Σ5(210) CSL boundary in Mo decorated with O at interstice no. 1 | PET-MAD (a learned potential) | E_seg per defect -2.89 eV | grain boundary energy -0.139 J m-2 | GB expansion eGB 0.528 angstrom
(20-23) grain boundary in Ru with C at interstitial site 2, S at interstitial site 3 and substitutional S at the compressed site | PET-MAD (a learned potential) | E_seg per defect -0.588 eV | GB expansion eGB 1.17 angstrom
(10-13) grain boundary in Ru with interstitial C at site 1 and substitutional C at the loose site | r2SCAN (relaxing) | E_seg per defect -0.247 eV | GB expansion eGB 0.924 angstrom | resistance-area product 0.7148 fΩ m²
(20-21) Ru GB with F solute in interstitial void 1 | PET-MAD (a learned potential) | E_seg per defect -1.09 eV | grain boundary energy 0.0941 J m-2 | GB expansion eGB 0.408 angstrom